Simulation summary

Q: What does DFT-PBEsol give for Ba3ZrTi2O9 (barium zirconium titanium oxide) in P4/mmm, #123 (biaxially strained by -2.4% in the (001) plane)?
A: The lattice strain perpendicular to the (001) planes is 1.562 %.